First-principles data

Task: estimate the HSE result for nitrogen incorporated on the phosphorus sublattice adjacent to silicon incorporated on the gallium sublattice in zinc-blende gallium(III) phosphide (charge-state-specific ground-state geometry) (remark: a charge isn't stable at this strain; not checked against measurements).
Answer: transition level above the valence band top at +1% strain under uniaxial stress along [110] in the most favourable orientation (0/-1) 1.683 eV